When layered RhLiO$_{2}$ (-3% (0001) biaxial strain) is calculated with DFT (PBEsol), the shear modulus (Hill average) is 53.62 GPa, the Young's modulus (Hill average) is 143.6 GPa, the elastic constant C11 is 268.6 GPa, the elastic constant C12 is 142.7 GPa and the elastic constant C13 is 94.29 GPa. When BAlP$_{2}$ (P3m1) is calculated with DFT (PBEsol), the shear modulus (Hill average) is 71.82 GPa, the Young's modulus (Hill average) is 176.4 GPa, the elastic constant C11 is 201.1 GPa, the elastic constant C12 is 49.08 GPa and the elastic constant C13 is 45.89 GPa. When TiLu$_{3}$N$_{4}$ (Pm$\bar{3}$m) is calculated with DFT (PBEsol), the shear modulus (Hill average) is 166.0 GPa, the Young's modulus (Hill average) is 392.6 GPa, the highest zone-centre vibration of the computed cell is 541.4 cm⁻¹, the energy of mixing from LuN and TiN in the Fm-3m structure is 106.2 meV/atom, the Poisson's ratio (Hill average) is 0.182 and the longitudinal speed of sound in a polycrystal is 6.287 km/s. When oldhamite (calcium sulphide) (P = 4 GPa) is calculated with PET-OMAD-S (machine-learned potential), the shear modulus (Hill average) is 46.25 GPa, the Young's modulus (Hill average) is 115.6 GPa, the elastic constant C11 is 176.0 GPa, the elastic constant C12 is 27.51 GPa, the elastic constant C44 is 33.35 GPa and the Poisson's ratio (Hill average) is 0.250.